formula  space group  system  theory  remark  result
amorphous 1:4:1 indium-gallium-zinc oxide  -  O atom (bonded to 4 Ga; 3.21 Å from the defect) at an O vacancy holding one H (charge -1; as H on metal; the missing O was bonded to 3 Ga; nearest metals Ga at 1.8 Å, Ga at 2.0 Å, Ga at 2.3 Å, In at 2.8 Å and Ga at 2.9 Å)  DFT-r2SCAN  such values missed their lab check; a learned potential made the glass; metals trap two of the electrons, and in HSE06 such forms are almost never as stable as charge +1; includes a lasting rearrangement of the glass  ¹⁷O quadrupole coupling constant (C_Q) -2.49 MHz; EFG tensor asymmetry 0.55
the gas-phase dissociation AlCl(OSiMe3) → AlCl + OSiMe3  -  -  PBE0-D3(BJ)//ωB97X-D3(BJ)  not checked against measurements  bond dissociation energy (BDE) at 0 K 3.65 eV
HfO2 (polar orthorhombic, No. 29) doped with Al and Nb on 6.25% and 6.25% of the cation sites respectively  -  (001) film at 0% biaxial strain, one quasi-random Hf28Al2Nb2O64 cell, single domain, axis 1 the long one and 3 along the polarization as counted from fluorite  r²SCAN+rVV10  not checked against measurements  elastic constant C11 348 GPa; elastic constant C22 402 GPa; elastic constant C33 404 GPa; elastic constant C23 133 GPa; elastic constant C13 100 GPa; elastic constant C12 130 GPa
decomposition of surface-bound CCHCH2CCCH2CH2CHO to surface-bound CCHCH2CCCH2CH2CO and hydrogen adatom on Ir(211)  -  -  non-spin-polarized r²SCAN+rVV10//rev-vdW-DF2  the same calculation in rev-vdW-DF2 missed its lab check; these minima needn't be the lowest  forward activation energy from the local minimum immediately preceding the transition state 0.345 eV; reverse E_a from the product-side minimum next to the TS 0.521 eV
KCu4Se3  P4/mmm  r2SCAN structure  DFT-HSE06  -  mean Fermi velocity v_F 4.50 ×10⁵ m/s
one Ti atom on free-standing monolayer 1T-HfS2 with one S vacancy in the upper face  -  -  rev-vdW-DF2 on r²SCAN+rVV10 geometries  the same calculation in r2SCAN+rVV10 missed its lab check; a site away from the opening is lower  E_b at the lowest-energy site, relative to the free atom (positive = bound) 4.96 eV; ΔE at the most stable site, relative to an adatom on the defect-free sheet -0.26 eV
Zr5Sn3B  P63/mcm  r2SCAN structure  r²SCAN + SOC  -  Sharvin conductance per unit area through the (0001) plane 0.460 ×10¹⁵ S/m²; Sharvin conductance per unit area through the (10-10) plane 0.182 ×10¹⁵ S/m²; Sharvin conductance per unit area through the (11-20) plane 0.187 ×10¹⁵ S/m²; Sharvin conductance per unit area through the (10-11) plane 0.398 ×10¹⁵ S/m²
gas-phase electron-impact dissociative ionization e + Co(SiH3)(CO)3 → Co(CO)3⁺ + SiH3 + 2e  -  -  PBE0-D3(BJ)//ωB97X-D3(BJ)  not checked against measurements; the double hybrid and the other functionals disagree  E_th (thermochemical, 0 K) 9.17 eV
porous organosilicate glass (SiCOH) with two methyl groups to three Si (modelled as Si27C18O45H54)  -  one HCl molecule, at one cell's lowest site, centred 2.91 Å from the nearest atom of the undisturbed glass, closest contact H to O 1.86 Å  r²SCAN on r²SCAN+rVV10 geometries  not checked against measurements; the glass is a bond-switching model  solution energy (relative to the free gas, negative if bound) -0.28 eV
CH3NH* dissociation to CH3* + NH* on CoSi2(111)-Si  -  -  optB88-vdW//rev-vdW-DF2  not checked against measurements  reaction energy at infinite separation of the adsorbed species 0.33 eV
Pt_6 adsorbed on the (2×2) O(hcp)/Ru(0001) surface at 0.25 ML O coverage  -  lowest form found, unreacted with the surface  DFT-PBEsol  the same calculation in r2SCAN+rVV10 missed its lab check; a larger cell may hold a lower, longer shape; rests on an intact structure that is metastable against reacting with the surface; the program warned about an electronic state  average binding energy per atom of the supported cluster, free-atom reference (positive = bound) 5.63 eV
Al(Me-amd)(CH3)2 on Al3Sc(111) terminated by both Al and Sc  -  Me-amd: N,N'-dimethylacetamidinate  r²SCAN+rVV10//rev-vdW-DF2  the same calculation in rev-vdW-DF2 missed its lab check on binding energies  adsorption Gibbs free energy ΔG_ads(T, p) at T = 200 °C and p = 10 Pa, harmonic approximation 0.30 eV; adsorption Gibbs free energy ΔG_ads(T, p) at T = 300 °C and p = 10 Pa, harmonic approximation 0.64 eV; adsorption Gibbs free energy ΔG_ads(T, p) at T = 400 °C and p = 10 Pa, harmonic approximation 0.98 eV
clean InAs(111)B-2×2  -  reaction H2S(g) → SH* + H* (dissociative adsorption) at two atoms of one trimer (bare As and bare As), 1.92 nm² cell  ωB97M-V//r²SCAN+rVV10  r2SCAN+rVV10 missed its lab check on barriers  activation barrier from the adsorbed state 2.04 eV; apparent activation energy (TS relative to the separated reactants) 1.77 eV; ΔE‡_overall, largest rise from any state to a subsequent one 2.04 eV
β-Si3N4(0001) with 6.0 NH2 and 6.0 NH per nm²  -  gain peak (mostly the scissor of NH2 bonded to Mo) in the infrared difference spectrum (after less before, reacting groups only, field normal to the surface, 20 cm-1 line width) of the step N-MoCl4* + NH3 → N-MoCl3(NH2)* + HCl (earlier: MoCl5 binds at N-H and loses Cl as HCl; one surface proton had also moved), 1.5 nm² cell  r²SCAN+rVV10  such values missed their lab check in r2SCAN+rVV10; the product may have lower forms  ν̃_harm 1515 1/cm
TiO2/HfO2 superlattice (rutile phase, (110) stacking)  -  2 and 1 cation planes in turn, stress-free, space group P-1, the ideal rutile cell's axes a ≤ b  DFT (LDA)  not checked against measurements; the rutile cell can't hold a distortion that may lower it  a 4.651 Å; b lattice parameter 4.663 Å; unit cell parameter c 3.033 Å; V/f.u. 32.88 Å³; maximum absolute deviation of the lattice angles α, β, γ from 90° 1.3 deg
NTa  P-6m2  WC-type structure, in shear on (11-22) along [11-2-3], other stresses relaxed  DFT-r2SCAN  -  shortest interatomic distance d(Ta–N) at the highest stress for pairs that were neighbours before straining 2.15 Å; longest Ta-N distance at maximum stress among pairs that are neighbours in the undeformed lattice 2.40 Å
O3 adsorbed on bare α-quartz SiO2(0001), closed by siloxane bridges  -  coverage 0.70 per nm², intact  r²SCAN+rVV10  -  shortest nonbonded O···O distance between adsorbate and surface 2.93 Å; maximum change in O–O bond length upon adsorption 0.001 Å
monoclinic ZrO2  P21/c  interstitial Fe  r²SCAN with HSE06 band edges  a lower state may be missing; less sure for a partly filled d or f shell; a charge may not be stable; the host's gap may be too narrow  (1-/2-) level relative to the valence band maximum 5.17 eV; (1-/2-) level's depth below the conduction band minimum 0.03 eV
gas-phase dissociative electron attachment e⁻ + AlMe(NiPr2) → AlMe + NiPr2⁻  -  -  PBE0-D3(BJ)//ωB97X-D3(BJ)  not checked against measurements  E_th (thermochemical, 0 K) 1.71 eV
(501)[010] symmetric tilt grain boundary in WSi2 with the C11b structure  -  -  DFT-r2SCAN  not checked against measurements  work of separation 3.86 J m-2
AgMo6Se8  R-3  r2SCAN structure  LAK  -  mean Fermi velocity v_F 1.58 ×10⁵ m/s
amorphous 4:1:1 indium-gallium-zinc oxide  -  O atom (bonded to 3 In and 1 Zn; 3.71 Å from the defect) at an O vacancy (charge +2; the missing O was bonded to 1 In, 1 Ga and 2 Zn; nearest metals In at 2.3 Å, Zn at 2.4 Å, Zn at 2.5 Å, Ga at 3.1 Å and Zn at 3.2 Å)  DFT-r2SCAN  such values missed their lab check; a learned potential made the glass; includes a lasting rearrangement of the glass; the sign means little, as η is near 1  ¹⁷O quadrupole coupling constant (C_Q) -2.44 MHz; EFG tensor asymmetry 0.92
gaseous ZrCp(NH2)  -  name: amido(cyclopentadienyl)zirconium  ωB97X-D3(BJ)  -  Zr Hirshfeld charge 0.36 e; cyclopentadienyl Hirshfeld charge q(Cp) -0.12 e; net Hirshfeld charge on the amido (NH2) group -0.24 e; Hirshfeld spin population on the Zr atom 1.72; Hirshfeld spin population of the cyclopentadienyl (Cp) group 0.24; Hirshfeld-integrated spin density on the amide (NH2) ligand 0.04
anatase TiO2 with 3 Ga for Ti and 3 Ta for Ti in 8 formula units  -  one quasi-random cell, stress-free, space group P1, the ideal anatase cell's axes a ≤ b, single domain at 0 K and fixed strain  DFT (LDA)  the same calculation in r2SCAN+rVV10 missed its lab check  orientationally averaged static dielectric constant 25.1; static dielectric constant ε_0 in the a direction 20.2; static dielectric tensor component ε_bb 38.3; zero-frequency relative permittivity for E ∥ c 16.7
cubic diamond (C)  -  titanium interstitial, in the lowest form on its migration path  DFT-PBEsol  the same calculation in r2SCAN missed its lab check  algebraically smallest eigenvalue of P_ij, the elastic dipole tensor, in the 0 charge state (positive if the crystal expands) 21.8 eV; median of the three elastic dipole tensor eigenvalues for the defect with charge 0 (positive when the crystal tends to expand) 21.8 eV; P_1 in the 0 charge state (elastic dipole principal values ordered P_1 ≥ P_2 ≥ P_3, positive for dilatation of the crystal) 126.5 eV
clean (110) facet of Mo  -  reaction Mo(CO)6 → Mo(CO)5* + CO* at a full inhibitor layer of butanal (bound by butanal → C4H7O* + ½ H2; 5.9 per nm²), less one molecule per cell,, 1.54 nm² cell, gas at 10 Pa  transition-state theory on rev-vdW-DF2//r²SCAN+rVV10  not checked against measurements; with estimated vibrations  log10 of the net turnover frequency in s⁻¹ at 150 °C, neglecting competing reactions -22.4; log10 of the net turnover frequency in s⁻¹ at 250 °C, neglecting competing reactions -18.8; log10 of the net turnover frequency in s⁻¹ at 350 °C, neglecting competing reactions -16.3
sapphire (Al2O3)  -  iron-on-aluminum substitution, charge -1, spin 2, about C1 symmetry, nucleus: O with 3 Al at 1.81 to 1.93 Å and 1 Fe at 2.14 Å, 2.14 Å from the atom with the most spin, mean of 3 alike  DD-PBE0 on HSE06 geometries  -  isotropic hyperfine parameter a for ¹⁷O -10.0 MHz; axial component of the ¹⁷O hyperfine tensor, (A∥ − A_iso)/2 -2.15 MHz; oxygen-17 quadrupole coupling constant (QCC) 2.57 MHz; spin-up minus spin-down electron count in the atom's Voronoi cell 0.043 electrons
gas-phase reaction AlMe2(NEtMe) → AlHMe2 + MeN=CHMe  -  -  r²SCAN-D4//PBE0-D3(BJ)  not checked against measurements; the saddle lies below the separated products  one-step enthalpic barrier at 298 K 126.3 kJ mol⁻¹
gaseous SiF2(NHtBu)  -  name: (tert-butylamido)difluorosilicon  ωB97M-V//ωB97X-D3(BJ)  -  energy of the relaxed cation relative to the cation at the neutral geometry -1.32 eV; energy of the optimised anion relative to the vertically formed anion -0.86 eV
the reaction 3/2 RhSi(s) + SiH2Cl2(g) → 1/2 Rh3Si4(s) + 1/2 SiCl4(g) + H2(g)  -  -  RPBE//rev-vdW-DF2  not checked against measurements  ΔE_elec of reaction 0.02 eV; reaction Gibbs energy at 200 °C with all gaseous species at partial pressures of 1 bar -0.16 eV; reaction Gibbs energy at 300 °C with all gaseous species at partial pressures of 1 bar -0.19 eV; reaction Gibbs energy at 400 °C with all gaseous species at partial pressures of 1 bar -0.23 eV
amorphous 3:1:2 indium-gallium-zinc oxide  -  O atom (bonded to 1 In, 1 Ga and 2 Zn at 1.94 to 2.24 Å), defect-free, quenched sample 1  LAK on r²SCAN geometries  such values missed their lab check; a learned potential made the glass  ¹⁷O quadrupole coupling constant (C_Q) 2.81 MHz
amorphous indium-zinc oxide (1:2 In:Zn)  -  O atom (bonded to 1 In and 3 Zn; 2.63 Å from the defect) at an O vacancy (charge 0; the missing O was bonded to 1 In and 3 Zn; nearest metals In at 1.3 Å, Zn at 1.7 Å, Zn at 2.4 Å, Zn at 2.6 Å and Zn at 3.5 Å)  DFT-r2SCAN  not checked against measurements; a learned potential made the glass; with the core hole its sign may differ  initial-state O 1s core-level shift (CLS) from the mean O binding energy in the defect-free film 0.36 eV; defect-induced initial-state shift in the O 1s binding energy of the same atom 0.29 eV